First-principles data

transition-state theory on r²SCAN+rVV10 gives the reaction O-H* + Ru(EtCp)2 → O-Ru(EtCp)* + EtCpH (Ru(EtCp)2 = bis(ethylcyclopentadienyl)ruthenium) at a full inhibitor layer of hexamethyldisilazane (bound by SiMe3(NHSiMe3) + H* → SiC3H9* + SiC3H11N; 2.8 per nm²), less one molecule per cell, on a-SiO₂ (4.1 OH/nm²) (1.45 nm² supercell, gas pressure 10 Pa) (remark: not checked against measurements; one patch of a glass that a learned potential made; the slab has a lower form; with estimated vibrations) a log10(k_des/s⁻¹) of the gaseous product at 250 °C of 6.4 and a log10 of the reactive uptake coefficient at 250 °C of -23.0.